Simulation summary

harmonic transition-state theory on RPBE//rev-vdW-DF2 gives the elementary step CH₃CHNHCH₃* → CH₃CNHCH₃* + H* at the Co/Si-terminated (110) surface of CoSi₂ a log10(kf/s⁻¹) at 200 °C of 0.8, a log10(kf/s⁻¹) at 300 °C of 2.9, a log10(kf/s⁻¹) at 400 °C of 4.4 and a log10 of the reverse rate constant in s⁻¹ at 300 °C, per site at unit coverages of 7.2.
r²SCAN on HSE06 geometries gives a substitutional vanadium impurity at the silicon site neighboring the hydrogen interstitial in 4H-SiC (4H polytype, charge +1, spin 1/2, on the quasi-cubic site of Si, about C1 symmetry, nucleus: C with 3 Si at 1.86 Å and 1 V at 1.98 Å, 1.98 Å from the atom with the most spin) an integrated spin magnetization in the atom's Voronoi volume of 0.031 electrons.
HSE06 on r²SCAN geometries gives a-SiOₓ with x = 1.75 and one extra La atom (defect charge +3, EF at mid-gap, mean over cells (lowest-energy site in each)) (remark: not checked against measurements; the glass is a bond-switching model) a solution energy relative to a free La atom of -1.96 eV.
HISS predicts that a Sb_{Zr} center in monoclinic ZrO₂ (μ_tot(q = +1) = 0 μB, μ_tot(q = 0) = 1 μB) (remark: one charge is never the lowest (negative U); such values missed their lab check) has an Eem for electron capture at q = +1 (vertical, if radiative) of 0.23 eV and an E_abs for electron photoemission to the conduction band from q = 0 (vertical) of 3.56 eV.
HSE gives an O vacancy with added H and Cl near the interface of Si4O5N2 on Si(001) (0.3 Å into the a-Si₄O₅N₂ from interface 1) (remark: one site in one model; one charge is only metastable; its depth differs with its charge; this method missed its lab check) a thermodynamic transition level ε(+2/0) relative to the Si valence band maximum of -0.80 eV and a thermodynamic transition level ε(+1/0) relative to the Si valence band maximum of -1.25 eV.
RPBE//r²SCAN+rVV10 gives the reaction H2 → H* + H* (dissociative adsorption) on monoclinic-phase WO₃(001) with no adsorbates (1.08 nm² surface cell) (remark: not checked against measurements; charge probably enters the slab's conduction band, so it's sensitive to the k-mesh and method) a reaction energy relative to the separated reactants, product at the best site found of 0.16 eV.
ωB97M-V//ωB97X-D3(BJ) gives the gas-phase dissociative ionization e⁻ + VO(OEt)3 → V(OEt)3 + O⁺ + 2 e⁻ (remark: not checked against measurements) a thermochemical onset at 0 K of 19.60 eV.
rev-vdW-DF2//r²SCAN+rVV10 gives the etch step (*Si)2SiCl2 + H(g) → (*Si)SiHCl2 + *Si• (H• breaking the Si-Si back bond; once the site has reacted with 1 Cl2) on Si(111) with every top Si atom bearing a single Cl (1.15 nm² surface cell) (remark: r2SCAN+rVV10 missed its lab check on barriers; an adsorbed atom starts beneath the surface; includes the strain of a crowded layer; semilocal DFT tends to lower or remove radicals' barriers; the path was followed in a higher electronic state) a ΔE‡ relative to the adsorbed state of 0.12 eV, an ETS − E_separated reactants of 0.05 eV and a maximum energy climb along the reaction path, from any state to a later one of 0.12 eV.
CCSD(T)//ωB97X-D3(BJ) predicts that the gas-phase dissociation Sc(tBu)Cl₂ → ScCl₂ + tBu (remark: not checked against measurements) has a 0 K bond dissociation energy of 3.05 eV.
r²SCAN ΔSCF on r²SCAN+rVV10 geometries gives a surface Ga atom (bonded to 3 As, and to P of the adsorbate; 0.5 Å below the adsorbate-free surface's top heavy atom) beside intact adsorbed PH3 on clean (110) surface of GaAs (adsorbed at an areal density of 0.74/nm²) (remark: its lab check passed, but had no case like this) a ΔEB(Ga 2p3/2) relative to the substrate line of 0.11 eV, an initial-state contribution to the substrate-referenced gallium 2p3/2 binding-energy shift of -0.09 eV and a ΔBE_final(Ga 2p3/2) vs. substrate peak of 0.20 eV.
r²SCAN gives vacancy-mediated platinum diffusion in W in Pm-3n (W-site substitutional–vacancy pair, vacancy also on the W site) (remark: this method missed its lab check on differences between solutes) a diffusion activation energy at the equilibrium vacancy concentration of 6.99 eV and an activation energy of diffusion at a fixed vacancy concentration of 3.23 eV.
r²SCAN+rVV10//rev-vdW-DF2 predicts that atomic Al adsorbed on Al/Ni-terminated NiAl(110) precovered with 5.3 Al(CH3) per nm² (surface cell area 0.94 nm²) (remark: the same calculation in rev-vdW-DF2 missed its lab check on clean surfaces) has a formation energy, Al(s) reference of 0.16 eV and a change in adsorbate binding energy from the clean surface (positive = weakened, negative = strengthened) of -0.12 eV.
r²SCAN predicts that a Cd_{Ti} center in AlTi₂C in P6₃/mmc (remark: not checked against measurements) has a dissolution energy of Cd with elemental bulk Cd and Ti as reference states of 3.64 eV.
LAK + Landauer transport predicts that Ru in bcc Mo (at the Σ3 (110) twist GB) (Mo-site substitution, solute areal density 1.19 nm⁻²) (remark: the same calculation in r2SCAN missed its lab check on pure metals' clean boundaries; may not be converged) has a ΔRA relative to the clean boundary of -0.011 fΩ m², an areal resistance of 0.780 fΩ m², a mean electron reflectivity of 46.4 % and a Landauer G/A of 0.5952 ×10¹⁵ S/m².
r²SCAN ΔSCF on r²SCAN+rVV10 geometries gives a Co atom (in C3CoNO4; bonded to N, 2 C and O, and to Ir of the surface) of reacted Co(CO)3(NO) (split into C2CoNO3 (on Ir) and CO (on Ir and O)) on O-covered Ir(111) (0.25 ML, fcc sites, 2×2) (adsorbed at an areal density of 0.98/nm²) (remark: not checked against measurements; other products may be lower; less sure for a transition metal in a compound) a work-function-corrected Co 2p3/2 binding-energy shift (φ of the adsorbate-free surface added) relative to Co coordinated by N and 3 C in the free Co(CO)₃(NO) molecule of -3.11 eV, an initial-state part of the Co 2p3/2 shift (relative to Co bonded to N and 3 C in gaseous Co(CO)3(NO), after adding the adsorbate-free surface's work function) of -0.44 eV and a final-state (screening) part of the Co 2p3/2 shift (relative to Co bonded to N and 3 C in gaseous Co(CO)3(NO), after adding the adsorbate-free surface's work function) of -2.67 eV.
r²SCAN predicts that an O vacancy near the interface of Al-doped HfO₂/SiO₂ on Si(001) (0.8 Å into the amorphous SiO2 from interface 2, the first interface of SiO2 with HfO2, total charge 0, reaction: Si-Si + HF → Si-F + H-Si) (remark: one path at one site in one model; may include a change elsewhere in the stack; not checked against measurements) has a forward reaction barrier of 0.79 eV, an ETS − EFS of 2.28 eV and an energy of reaction (final minus initial state) of -1.50 eV.
PBEsol ΔSCF on r²SCAN+rVV10 geometries predicts that a C atom (bonded to 3 C, and to Rh of the surface) of intact adsorbed Ru(EtCp)2 on pristine rhodium (111) substrate (adsorbed at an areal density of 1.01/nm²) (remark: not checked against measurements; partly dissociated, with a bond stretched by over 18%) has a core-level C 1s binding-energy shift (relative to C bonded to 3 C and Ru in gaseous Ru(EtCp)2, after adding the adsorbate-free surface's work function) of -0.37 eV.
r²SCAN+rVV10 predicts that the reaction O-W(NtBu)2(NMe2)* + H2O → O-W(NtBu)(NHtBu)(NMe2)(OH)* (addition across a double bond; following O-H* + W(NtBu)2(NMe2)2 → O-W(NtBu)2(NMe2)* + HNMe2; the grafted W is bonded to one O of the surface) on α-cristobalite SiO2(101) with 4.9 single silanols per nm² (1.63 nm² cell) (remark: charges from the smooth valence density) has a Bader atomic charge on the reacting W centre at the saddle point of 2.61 e and a Bader atomic charge on the reacting N centre at the saddle point of -1.28 e.
r²SCAN gives an O atom (bonded to 4 In; 2.91 Å from the defect) at interstitial H (charge -1; as H on metal; nearest metals In at 1.7 Å, In at 3.1 Å, In at 3.1 Å, In at 3.2 Å and In at 3.5 Å) in amorphous form of In₂O₃ (remark: such values missed their lab check; a learned potential made the glass; usually not the lowest form at this charge; includes a lasting rearrangement of the glass; the sign means little, as η is near 1) a ¹⁷O quadrupolar coupling constant C_Q of -2.03 MHz and a ηQ of 0.95.
LAK ΔSCF on r²SCAN geometries gives a hydroxyl's O at interstitial H (charge -1; with two electrons trapped on metals) in amorphous In-Zn-O with In:Zn = 2:1 (remark: a learned potential made the glass; without the cell's charged background, about 0.2 eV higher per unit of positive charge; most sites may ionize in a larger cell; some sites aren't minima in HSE06; most sites include a lasting rearrangement of the glass; most sites are probably less stable than at charge +1) a mean O 1s binding-energy shift of the 3 sites coordinated by 1 In and 1 Zn, referenced to the mean for O in the defect-free film of 0.99 eV and a mean O 1s binding-energy shift of the 9 sites coordinated by 1 In and 2 Zn, referenced to the mean for O in the defect-free film of 1.32 eV.
B3LYP-D4/C-PCM gives the third intermediate in the aqueous cleavage of the Si-C bond of SiF3-CH2SiH3 (a cluster model of SiC or SiCO) by NH2O⁻ (3 further explicit waters, etchant at 1 mol/L, associative path; at this point: adduct) a r(Si–C_leaving) of 1.916 Å.
LC-ωPBE-D3(BJ)/SMD//B3LYP-D4 gives the oxidative reaction of CH3C(O)OOH with the Ge–Ge linkage of Ge(GeH₃)(OH)₂–GeH₃ (a molecular model of germanium) in aqueous medium (1 M etchant, +3 explicit H2O, multi-step oxidation) (remark: this method missed its lab check; the change with temperature is unreliable; B3LYP-D4 and ωB97M-V disagree, so the saddle may be misplaced; ωB97M-V's barriers for Ge and SiGe are far above those from measured etch rates) a per-bond log10 TST rate (rate in s⁻¹) for 1 M etchant at T = 80 °C of -7.4.
r²SCAN with a full core hole predicts that an O atom (neighbours In at 2.06 Å (which has 5 O), In at 2.11 Å (5 O), In at 2.15 Å (5 O)) in amorphous In-Ga-O with In:Ga = 2:1 (defect-free, melt-quenched sample 6, broadened by 1 eV, energy scale aligned to the experimental peak of ZnO) (remark: not checked against measurements; a learned potential made the glass) has a σ_peak (O K-edge absorption, 1st of 2 peaks) of 1.07 Mb and a σ_peak (O K-edge, 2nd of 2 peaks) of 0.61 Mb.
HSE predicts that an Au_{Ga} center in 3C-GaP (charge +1, spin 3/2, about Td symmetry, nucleus: Au with 4 P at 2.42 Å, part of the defect and with the most spin) (remark: the ground state is unsure) has an integrated spin magnetization in the atom's Voronoi volume of 0.497 electrons, an atomic s spin population ρs (PAW sphere) of -0.017 electrons, a site-projected net spin of p character (PAW sphere) of 0.147 electrons and an atomic d spin population ρd (PAW sphere) of 0.276 electrons.